With HSE06, we obtain for V2Sr3AsO7 [Cm] (near pair) a theoretical E_LUMO − E_HOMO of 1.336 eV. With HSE06+D3(BJ), we obtain for Pt substituting for Bi (site 2 of 3) in BiTe [P-3m1] (1 in 18) (remark: doubtful: a hybrid seldom loses a moment, so this one has probably kept a false state from its start) a theoretical E_LUMO − E_HOMO of 0.000 eV, a net spin magnetisation per cell of 0.000 μB and a largest local spin magnetic moment μ_spin of 0.083 μB. Calculations on a neutral Rb antisite on the K site in intermetallic RbKSn2Bi2 [P3m1] (supercell of 24 atoms) with PBEsol yield a theoretical E_LUMO − E_HOMO of 0.130 eV. With PBEsol, we obtain for a neutral missing O atom (VO) (site 1 of 3) in Fe2P2O7 [C2/m] (periodic cell with 33 atoms) a theoretical E_LUMO − E_HOMO of 0.280 eV. Calculations on CdHg3S4 [Pmn21] with WC yield a theoretical E_LUMO − E_HOMO of 0.000 eV. With PBEsol, we obtain for RhLaC2 [P41] a theoretical E_LUMO − E_HOMO of 0.000 eV. Calculations on a neutral missing Ge atom (VGe) (site 3 of 4) in ordered Sn0.125Ge0.625Si0.25 [Amm2] (periodic cell with 32 atoms) with HSE06 yield a theoretical E_LUMO − E_HOMO of 0.000 eV. With HSE06, we obtain for Mo incorporated on the Y sublattice (MoY) in M-NbYO4 (1/4 substitution) a theoretical E_LUMO − E_HOMO of 2.538 eV and a net spin magnetisation per cell of 3 μB. With HSE06, we obtain for ordered Si0.5Sn0.5 [Pmm2] a theoretical E_LUMO − E_HOMO of 0.125 eV. With r2SCAN, we obtain for F substituting for C (site 1 of 8) in 24R-SiC [R3m] (12.5% F) a theoretical E_LUMO − E_HOMO of 0.000 eV. With PBE0, we obtain for Zr incorporated on the La sublattice (ZrLa) in FeLa2LiO6 [R-3] (1/8 substitution) (remark: not the ground state) a theoretical E_LUMO − E_HOMO of 3.108 eV, a net spin magnetisation per cell of 11 μB and a largest local spin magnetic moment μ_spin of 2.698 μB. With HSE06, we obtain for a neutral missing O atom (VO) (4-fold site) in IrLi2Na2O4 [C2/m] (periodic cell with 27 atoms) a theoretical E_LUMO − E_HOMO of 0.788 eV, a net spin magnetisation per cell of 3 μB and a largest local spin magnetic moment μ_spin of 0.633 μB. With HSE06, we obtain for Nb substituting for Zr in K2Ag2ZrTe4 [C222] (1 in 4) a theoretical E_LUMO − E_HOMO of 1.012 eV, a net spin magnetisation per cell of 1 μB and a largest local spin magnetic moment μ_spin of 0.751 μB. Calculations on Na incorporated on the Sr sublattice (NaSr) in Bi2Mg2Sr [P-1] (1/5 substitution) with LDA yield a theoretical E_LUMO − E_HOMO of 0.000 eV. Calculations on Ga incorporated on the vanadium sublattice (Ga_V) (site 3 of 3) in V3BaO8 [P21/m] (1/12 substitution) with HSE06 yield a theoretical E_LUMO − E_HOMO of 1.644 eV, a net spin magnetisation per cell of 2 μB and a largest local spin magnetic moment μ_spin of 0.759 μB. Calculations on HgCdRbCsSb2 [P3m1] with HSE06 yield a theoretical E_LUMO − E_HOMO of 0.123 eV. Calculations on I substituting for Se (site 1 of 4) in ZrSn3Se8 [P-1] (1 in 16) with HSE06 yield a theoretical E_LUMO − E_HOMO of 0.000 eV. With PBEsol, we obtain for S incorporated on the O sublattice (SO) in IrRb2CsO4 [I-4m2] (1/16 substitution) a theoretical E_LUMO − E_HOMO of 0.000 eV. With PBEsol+SOC, we obtain for vanadium incorporated on the Zr sublattice (next to 6 S) in Zr3S4Se2 [P-3m1] (doped with 16.7% vanadium) a theoretical E_LUMO − E_HOMO of 0.000 eV. With optB88-vdW, we obtain for Lu incorporated on the Mo sublattice (LuMo) in epsilon-MoO3 (1/8 substitution) a theoretical E_LUMO − E_HOMO of 0.509 eV. Calculations on a neutral missing In atom (VIn) (site 1 of 7) in GaIn7AsSb7 [P1] (periodic cell with 48 atoms) with PBEsol (remark: doubtful: the moment doesn't fit the electron count, so bands are partly filled on this k-mesh) yield a theoretical E_LUMO − E_HOMO of 0.000 eV. Calculations on a neutral Li interstitial defect (Li_i) in Bi3CuO6 [P2/m] (periodic cell with 40 atoms) with HSE06 yield a theoretical E_LUMO − E_HOMO of 0.000 eV. With HSE06, we obtain for a neutral missing In atom (VIn) (next to 2 As and 2 Sb) in ordered InAs0.75Sb0.25 [P-4m2] (periodic cell with 32 atoms) a theoretical E_LUMO − E_HOMO of 0.000 eV. With HSE06, we obtain for Se incorporated on the Br sublattice (SeBr) (5-fold site) in NiK2Br5 [I4mm] (1/20 substitution) a theoretical E_LUMO − E_HOMO of 0.872 eV, a net spin magnetisation per cell of 3 μB and a largest local spin magnetic moment μ_spin of 1.227 μB. With LDA, we obtain for Ga2SbBi [P-4m2] a theoretical E_LUMO − E_HOMO of 0.000 eV. Calculations on a neutral Ga-on-Sb antisite (GaSb) (next to 2 Al and 2 Ga) in ordered Ga0.75Al0.25Sb [C2221] (periodic cell with 32 atoms) with LDA yield a theoretical E_LUMO − E_HOMO of 0.000 eV. With r2SCAN, we obtain for Sb incorporated on the As sublattice (SbAs) (site 1 of 2) in ordered InP0.5As0.5 [R3] (1/8 substitution) a theoretical E_LUMO − E_HOMO of 0.058 eV. Calculations on a neutral H interstitial defect (H_i) in ZnNiLa2O6 [C2/m] (periodic cell with 40 atoms) with HSE06 yield a theoretical E_LUMO − E_HOMO of 1.422 eV, a net spin magnetisation per cell of 1 μB and a largest local spin magnetic moment μ_spin of 0.903 μB. With LDA, we obtain for Sb incorporated on the Ge sublattice (SbGe) in In2CdGeAs4 [I-42m] (1/4 substitution) a theoretical E_LUMO − E_HOMO of 0.000 eV. Calculations on a neutral missing La atom (VLa) in IrLa6O12 [R-3] (periodic cell with 38 atoms) with r2SCAN yield a theoretical E_LUMO − E_HOMO of 0.180 eV. Calculations on Mg incorporated on the W sublattice (MgW) in 2H-WSe2 (1/8 substitution) with DD-r2SCANH (remark: doubtful) yield a theoretical E_LUMO − E_HOMO of 0.163 eV, a net spin magnetisation per cell of 2 μB and a largest local spin magnetic moment μ_spin of 0.362 μB. Calculations on Pt incorporated on the Au sublattice (PtAu) in AuK5O2Te [P4/mmm] (1/4 substitution) with PBEsol yield a theoretical E_LUMO − E_HOMO of 0.000 eV.